DFT results

| compound | system | theory | remark | formation energy with μ_Cu = E(bulk Cu) [eV] |
|---|---|---|---|---|
| added Cu atom in a-W$_{39}$Si$_{23}$N$_{38}$ | relaxed from the largest voids, mean over sites | DFT (r2SCAN) | not checked against measurements; a learned potential made the glass | 0.33 |